Calculated properties

formula  case  functional  remark  ΔBE(Ga 2p) relative to the Ga mean in the defect-free film [eV]
amorphous In-Ga oxide (In:Ga = 1:1)  Ga atom (neighbours O at 1.89, 1.92, 1.96, 2.03 and 2.06 Å; nearest metal In at 3.09 Å; 2.54 Å from the defect) at interstitial H (charge +1; as a hydroxyl; nearest metals Ga at 2.5 Å, Ga at 2.7 Å, In at 2.7 Å, In at 2.7 Å and Ga at 2.8 Å)  LAK ΔSCF on r2SCAN geometries  not checked against measurements; a learned potential made the glass; without the cell's charged background, about 0.2 eV higher per unit of positive charge  0.59